First-principles data

CuGeBiTe (R3m); PBEsol; near-Fermi-level density of states (DOS, window half-width ≈ 0.2 eV): 0.182 states/eV per atom; avg. Fermi velocity vF: 5.585 10⁵ m/s; Voigt–Reuss–Hill shear modulus: 18.73 GPa; VRH Young's modulus: 50.29 GPa; elastic stiffness constant C11: 84.84 GPa; elastic stiffness constant C12: 46.37 GPa
Cu6In2N (Fm-3m); SOGGA (remark: without LO-TO splitting); maximum zone-center phonon frequency (no LO-TO splitting): 406 cm-1
Cu4FeS4 (I-42m), uniaxial [001] strain of +3%; PBEsol (remark: without LO-TO splitting); maximum zone-center phonon frequency (no LO-TO splitting): 365 cm-1
Al5As2P2Sb (R3m); PET-MAD-S 1.6 (machine-learned potential); elastic stiffness constant C44: 35.16 GPa; Hill-averaged Poisson ratio: 0.260; Vickers hardness predicted by an empirical model: 5.793 GPa; aggregate compressional wave velocity VP: 5.931 km/s; isotropic aggregate VS: 3.378 km/s; Debye temperature (elastic): 392.3 K